Computed values

## a-InGaO (In:Ga = 1:5), Ga atom (bonded to 4 O; 2.31 Å from the defect) at an O vacancy holding two H (charge +2; as one H on metal and a hydroxyl; the missing O was bonded to 3 Ga; nearest metals Ga at 1.9 Å, Ga at 2.2 Å, Ga at 2.3 Å, In at 3.5 Å and Ga at 3.7 Å)
LAK on r²SCAN geometries results
remark: such values missed their lab check; a learned potential made the glass
gallium-71 quadrupolar coupling C_Q: 28.1 MHz